DFT results

With r2SCAN, we obtain for copper solute at the Σ9 (114)[1-10] coincidence-site-lattice symmetric tilt boundary in bcc tungsten (substituting for W 1.3 Å from the boundary plane, one solute atom per 0.85 nm²) (remark: this method missed its lab check) a segregation energy from a substitutional site in bulk W (negative if bound) of -0.80 eV.